| Crystal | Functional | Remark | Result |
|---|---|---|---|
| non-crystalline (B2O3)0.25(ZnO)0.385(SiO2)0.333(P2O5)0.032 | r2SCAN with HSE06's shift | a learned potential made the glass | theoretical Tauc band gap 5.11 eV; index of refraction (n) for 633 nm light 1.584 |
| non-crystalline Si0.67B0.33O0.597N0.825 | r²SCAN | a learned potential made the glass | ε_s 6.20 |
| non-crystalline Si0.52Al0.31B0.17O0.67N0.726 | r²SCAN | a learned potential made the glass | ε_s 7.70 |
| non-crystalline (SiO2)0.81(B2O3)0.19 | r²SCAN | a learned potential made the glass | ε_s 3.59 |
| non-crystalline Ge11Se89 | r2SCAN with HSE06's shift | a learned potential made the glass; this method failed a lab check: Tauc gap, between like materials | theoretical Tauc band gap 1.61 eV |
| amorphous Zn74Ge26 oxide | r²SCAN | a learned potential made the glass | ε_s 11.1 |
| amorphous Ga43In31Zn26 oxide | r2SCAN+rVV10 | a learned potential made the glass | gravimetric density 5.867 g/cc; elastic modulus (E) 104 GPa; mean cation coordination number 4.83; average bond length 2.009 Å; ΔE_f -1.82 eV atom⁻¹ |
| amorphous Si30Te50Se20 | r2SCAN with HSE06's shift | a learned potential made the glass | index of refraction (n) for 1550 nm light 2.760 |
| non-crystalline Ag20Ge12Si11S57 | r2SCAN+rVV10 | a learned potential made the glass | gravimetric density 3.872 g/cc; elastic modulus (E) 31.2 GPa; mean coordination number (MCN) 3.42; average bond length 2.392 Å; ΔE_f -0.319 eV atom⁻¹ |
| amorphous Ge18S82 | r2SCAN with HSE06's shift | a learned potential made the glass | index of refraction (n) for 1550 nm light 2.055 |
| non-crystalline (SiO2)0.675(K2O)0.107(Al2O3)0.077(GeO2)0.142 | r2SCAN with HSE06's shift | a learned potential made the glass | theoretical Tauc band gap 5.82 eV; index of refraction (n) for 633 nm light 1.481 |
| non-crystalline Ge30Te50S20 (at.%) | r²SCAN | a learned potential made the glass | ε_s 20.5 |
| non-crystalline Ge34Si8Se24S34 | r²SCAN | a learned potential made the glass | ε_s 11.6 |
| non-crystalline Hf0.71Si0.2Y0.09O0.782N0.782 | r2SCAN+rVV10 | a learned potential made the glass | gravimetric density 8.373 g/cc; elastic modulus (E) 152 GPa; mean cation coordination number 5.54; average bond length 2.100 Å; ΔE_f -2.55 eV atom⁻¹ |
| non-crystalline (SiO2)0.489(MgO)0.4(Al2O3)0.111 | a learned potential | - | specific mass 2.601 g/cc; number density 77.81 atoms/nm³; mean cation coordination number 4.315 |
| non-crystalline Ga25Ge10Te5Se60 | r2SCAN+rVV10 | a learned potential made the glass | gravimetric density 4.519 g/cc; elastic modulus (E) 24.1 GPa; mean coordination number (MCN) 2.94; average bond length 2.433 Å; ΔE_f -0.416 eV atom⁻¹ |
| non-crystalline Ge10As10Sb35Se45 | r2SCAN+rVV10 | a learned potential made the glass | gravimetric density 5.197 g/cc; elastic modulus (E) 23.2 GPa; mean coordination number (MCN) 2.72; average bond length 2.612 Å; ΔE_f -0.0996 eV atom⁻¹ |
| amorphous Ta95Si5 oxide | r2SCAN with HSE06's shift | a learned potential made the glass | theoretical Tauc band gap 4.76 eV; index of refraction (n) for 633 nm light 2.068 |
| amorphous La50Nb19Si17Bi14 oxide | r2SCAN+rVV10 | a learned potential made the glass | gravimetric density 5.852 g/cc; elastic modulus (E) 71.3 GPa; mean cation coordination number 6.00; average bond length 2.278 Å; ΔE_f -3.18 eV atom⁻¹ |
| non-crystalline (La2O3)0.463(Ta2O5)0.389(ZrO2)0.148 | r2SCAN with HSE06's shift | a learned potential made the glass | theoretical Tauc band gap 5.02 eV; index of refraction (n) for 633 nm light 2.100 |
| non-crystalline Ge22Si19Se29.5S29.5 | a learned potential | - | specific mass 3.104 g/cc; number density 34.58 atoms/nm³; average CN 2.801 |
| non-crystalline Ge11Sb25Te39Se25 | r2SCAN+rVV10 | a learned potential made the glass | gravimetric density 5.405 g/cc; elastic modulus (E) 20.0 GPa; mean coordination number (MCN) 2.63; average bond length 2.711 Å; ΔE_f -0.0631 eV atom⁻¹ |
| amorphous Ta58Al34Si8 oxide | r²SCAN | a learned potential made the glass | ε_s 12.0 |
| amorphous Si89Al11 oxynitride with 65% N | r2SCAN+rVV10 | a learned potential made the glass | gravimetric density 2.934 g/cc; elastic modulus (E) 201 GPa; mean cation coordination number 4.02; average bond length 1.726 Å; ΔE_f -1.68 eV atom⁻¹ |